Computed values

Crystal & Symmetry & Case & Theory & Result & lab value \\
\hline
Ba2IrPtSe6 & Fm-3m & - & HSEsol & computed band gap 0.00 eV & - \\
Fe2C & I4/mcm & at 8 GPa & PET-OMat-S (machine-learned potential) & average volume per atom 8.4 Å^3/atom & - \\
CO₂-III & - & - & r2SCAN+rVV10 & hole effective mass (harmonic mean over directions) 3.178 m0 & - \\
rocksalt SrO & Fm3̄m & - & r2SCAN & computed smallest direct gap 3.847 eV & smallest direct gap = 5.79 eV (NaCl type, single crystal, 2 K, direct gap at X point) \\